Simulation summary

interstitial Be in a-SiCN:H with 39 at.% H, charge state +2, averaged over the lowest-energy site in each cell / r2SCAN meta-GGA (remark: the glass is a bond-switching model) / Bader charge on the Be atom: 1.73 e / total spin moment M_tot: 0 μ_B
wurtzite BeO (No. 186), interstitial hydrogen, charge +1, atom: Be with 4 O at 1.59 to 1.72 Å and 3 Be at 2.16 Å, 1.8 Å from the defect / r2SCAN meta-GGA / ground-state Bader charge of Be: 1.71 e / Δq_Bader(Be) relative to the pristine bulk: -0.01 e
In1 P1 (No. 216), Be on In's site at the antiphase boundary on (110), with an in-plane translation away from the ideal structure, q = -1 / r2SCAN meta-GGA / Bader charge on Be at the site closest to the fault plane: 1.54 e / nearest-neighbour distance of Be at the site closest to the fault plane: 2.208 Å / Q_Bader(Be), far from the fault: 1.61 e / shortest interatomic distance to Be at a site far from the fault: 2.257 Å
As1 B1 (No. 216), Be on B's site at the coherent twin boundary on (111), twinned by rotation, not reflection, net charge -1 / r2SCAN (VASP) / Bader charge on Be at the site closest to the fault plane: 1.5 e / d_min(Be–As) at the site closest to the fault plane: 2.134 Å / off-site shift Δr(Be) at the site closest to the fault: 0.00 Å / Q_Bader(Be), far from the fault: 1.5 e / distance from Be to its nearest As neighbor in the bulk-like region far from the fault: 2.133 Å / off-center displacement of Be far from the fault: 0.00 Å